Calculated properties

Calculations on a C atom (bonded to 3 H and C) of intact adsorbed MeCHO on dried non-crystalline SiO2 with strained, surface-exposed Si and free OH at an areal density of 1.4 nm⁻² (adsorbed at a surface density of 0.69 × 10¹⁴ per cm²) with HSE06 ΔSCF on r2SCAN+rVV10 geometries (remark: its lab check passed, but had no case like this; one small patch, and a learned potential made the glass; the surface is metastable, as it has a lower form; at best metastable, as a reacted form is lower; less sure, as electrons probably drifted into a level that the hole pulls down) yield a core-level C 1s binding energy (from the vacuum level of the adsorbate-free surface, calibrated to one measured line) of 292.10 eV.